Simulation summary

Task: estimate the r2SCAN+rVV10 result for a surface Si atom (bonded to Cl, Ge and Si, and to O of the adsorbate; 2.3 Å below the adsorbate-free surface's top heavy atom) beside intact adsorbed O2 on chlorine-passivated Si0.5Ge0.5(100)-2×1 surface (one Cl on each dimer atom) (areal coverage of 0.82 per square nanometer) (remark: one random arrangement of the alloy; at best metastable, as a reacted form is lower; a bond of the surface opens).
Answer: Si–Cl bond length 2.19 Å, Si–Ge bond length 2.33 Å, Si–Si bond length 2.35 Å and r(Si_surf–O_ads) 1.66 Å